Computed values

LaPd2Si2 (I4/mmm) by PBEsol → average volume per atom 18 Å³ per atom
GeNbTe (Immm) by r2SCAN → average volume per atom 21 Å³ per atom
TlAuCl4 (C2/c) by r²SCAN, of the electrons alone, at long wavelengths → birefringence Δn 0.158, index of refraction 2.045
Zr(SCN)2S (C2/m) by r²SCAN+rVV10 → enthalpy of formation -0.4 eV atom⁻¹
Li5SbS4 (Cmc2_1) by the Wannier-Mott model (on r²SCAN's masses and permittivity) → exciton Bohr radius (Wannier-Mott model) 15.9 Å, Wannier-Mott exciton binding energy 0.086 eV
MoTeBr (P-1) by r2SCAN → electron effective mass 0.97 m_0
monoclinic Li2TiO3 by r2SCAN → net magnetization 0.0 Bohr magnetons per atom
TlTe2 (P-3m1) by r²SCAN+rVV10 → α_sol (flat surface) 14 %, plasmonic quality factor −ε1/ε2 at 532 nm 3.95, spectral reflectance at 532 nm 90 %, luminous transmittance in daylight (10 nm film) 29 %